## PbTe2Zn, 2D sheet, +1% equibiaxial in-plane strain
AM05 results
remark: doubtful
electron affinity χ: 4.24 eV

## HfSe6Zr2, 2D sheet
DFT-r2SCAN results
electron affinity χ: 5.06 eV

## SbScSe2Te, 2D sheet
HSEsol results
remark: doubtful
electron affinity χ: 4.88 eV

## ordered Mo0.25W0.75Se1.5Te0.5, 2D sheet, in-plane uniaxial ε = +2%, ⊥ shortest lattice translation, other dimensions kept constant
DFT-PBEsol results
remark: doubtful
electron affinity χ: 3.53 eV

## ordered GaSe0.5S0.5, 2D sheet
DFT-PBE results
remark: doubtful
electron affinity χ: 3.89 eV

## MoTe2, 2D sheet, +1.6% in-plane uniaxial strain perpendicular to the shortest lattice vector
DFT-PBE results
electron affinity χ: 3.88 eV

## BiSbSe3, 2D sheet
DFT-PBE results
electron affinity χ: 4.67 eV

## InS, 2D sheet, -0.8% in-plane uniaxial strain perpendicular to the shortest lattice vector
DFT-HSE06 results
electron affinity χ: 4.26 eV

## CdCl2, 2D sheet
DFT-HSE06 results
electron affinity χ: 3.35 eV

## O2PbSn, 2D sheet
DFT-r2SCAN results
remark: doubtful
electron affinity χ: 3.11 eV

## MgO2Sn, 2D sheet
HSEsol results
remark: doubtful
electron affinity χ: 1.09 eV

## SnZrF6, sheet, +1% biaxial strain in its plane
DFT-PBE results
electron affinity χ: 2.08 eV

## GeTe, 2D sheet
rev-vdW-DF2 results
electron affinity χ: 3.55 eV

## WMoS4, sheet, +2% uniaxial strain along a shortest lattice vector
AM05 results
electron affinity χ: 4.05 eV

## S4Se2Sn3, 2D sheet, in-plane uniaxial ε = +1.5%, ⊥ shortest lattice translation, other dimensions kept constant
PBE+D3 results
electron affinity χ: 5.22 eV

## ordered Sn0.5Ge0.5S, 2D sheet
rev-vdW-DF2 results
electron affinity χ: 4.01 eV

## S2W, 2D sheet, uniaxial strain of +4.5% parallel to the shortest primitive vector
PBE0@PBE results
electron affinity χ: 3.67 eV

## MgZnAsCl, sheet, -0.5% biaxial strain in its plane
DFT-PBE results
remark: doubtful
electron affinity χ: 3.92 eV

## SSeSn, 2D sheet, +3% equibiaxial in-plane strain
DFT (LDA) results
remark: doubtful
electron affinity χ: 5.70 eV

## ordered InTe0.25S0.75, 2D sheet, +1% equibiaxial in-plane strain
PW91 results
remark: doubtful
electron affinity χ: 3.96 eV

## ordered WTe1.5S0.5, 2D sheet
DFT-PBEsol results
remark: doubtful
electron affinity χ: 3.89 eV

## OPb, 2D sheet
LAK results
electron affinity χ: 1.81 eV

## Cl3Ga4N3, 2D sheet, uniaxial strain of +2% parallel to the shortest primitive vector, no Poisson relaxation
DFT (LDA) results
remark: doubtful
electron affinity χ: 4.68 eV

## MoSSe, sheet, +3% biaxial strain in its plane
HSE06@PBE results
electron affinity χ: 4.20 eV